First-principles data

PBEsol gives Sb substituting for Te in Ba2AuTe2F2 (P-4m2) (1 in 8) a substitution energy E_sub of 0.91 eV.
PET-OMat-S (machine-learned potential) predicts that Zn substituting for Rh in MnRhCoGe (F-43m) (1 in 8) has a substitution energy E_sub of 1.61 eV.
r2SCAN predicts that a Hf substitutional on Zr (site 4 of 4) in Te6Zr5 (P-3m1, No. 164) (sublattice concentration 1/15) has a substitution energy E_sub of 0.51 eV.
BEEF-vdW predicts that a Fe substitutional on Pt in Pt2Rh2Ti3 (C2/m, No. 12) (sublattice concentration 1/8) (remark: doubtful: it includes the strain energy of another functional's geometry) has a substitution energy E_sub of 1.54 eV.
HSE06 predicts that a F substitutional on Cl in Cl2O5Sb4 (P21/c, No. 14) (sublattice concentration 1/8) has a substitution energy E_sub of -1.60 eV.
r2SCAN+rVV10 predicts that N substituting for C in RbCuC2 (P42/mmc) (1 in 16) has a substitution energy E_sub of -0.81 eV.
HSE06 predicts that an Au substitutional on Cu in Al7Cu (P4/mmm, No. 123) (sublattice concentration 1/4) (remark: doubtful: it includes the strain energy of another functional's geometry) has a substitution energy E_sub of -0.35 eV.
PBEsol gives a Co substitutional on Ag in φ-AgIn2 (I4/mcm, No. 140) (sublattice concentration 1/8) a substitution energy E_sub of 0.41 eV.
LDA gives a Te substitutional on Br (site 1 of 2) in Br6ReTl2 (C2/m, No. 12) (sublattice concentration 1/24) (remark: not the ground state; doubtful: it includes the strain energy of another functional's geometry) a substitution energy E_sub of 1.79 eV.
mBEEF gives Nb substituting for Ta in a sheet of TaTe2 (1 in 12) (remark: doubtful: it includes the strain energy of another functional's geometry) a substitution energy E_sub of -0.69 eV.
r2SCAN-L gives a P substitutional on S (site 1 of 7) in ordered InSe0.125S0.875 (Pm, No. 6) (sublattice concentration 1/14) (remark: doubtful: it includes the strain energy of another functional's geometry) a substitution energy E_sub of 2.16 eV.
HSE06 gives Al substituting for In (next to 3 Cu and 7 Ni) in Ni5Cu3In4 (P2/m) (1 in 8) a substitution energy E_sub of -1.00 eV.
HSE06 predicts that Ag substituting for Zn (site 1 of 3) in Ca2PdZn4Si3 (P-4m2) (1 in 12) has a substitution energy E_sub of 0.26 eV.
TM predicts that a Sn substitutional on Al (site 2 of 2) in Al2As5BGa2 (R3m, No. 160) (sublattice concentration 1/8) (remark: doubtful: it includes the strain energy of another functional's geometry) has a substitution energy E_sub of 1.53 eV.
OFR2 predicts that a Se substitutional on O in GeOSc (P4/nmm, No. 129) (sublattice concentration 1/8) (remark: doubtful: it includes the strain energy of another functional's geometry) has a substitution energy E_sub of 6.34 eV.
HSE06 predicts that a Ge substitutional on Si in CNSi2Ti4 (P-3m1, No. 164) (sublattice concentration 1/8) (remark: doubtful: it includes the strain energy of another functional's geometry) has a substitution energy E_sub of 0.04 eV.